First-principles data

r2SCAN meta-GGA predicts that a Zn atom (bonded to 3 O; 3.21 Å from the defect) at an O vacancy holding one H (charge -1; as H on metal; the missing O was bonded to 1 In and 2 Ga; nearest metals Ga at 1.6 Å, Ga at 1.8 Å, In at 2.3 Å, Zn at 3.2 Å and Zn at 3.2 Å) in amorphous InGaZnO4 with a low mass density of 4.75 g cm⁻³ (remark: not checked against measurements; a learned potential made the glass; metals trap two of the electrons, and in HSE06 such forms are almost never as stable as charge +1; without the cell's charged background, about 0.2 eV higher per unit of positive charge; with the core hole its sign may differ) has an initial-state ΔBE(Zn 1s) vs. the Zn mean in the defect-free film of 0.89 eV and an initial-state contribution to the Zn 1s binding energy shift, referenced to the same atom with no defect present of 0.06 eV.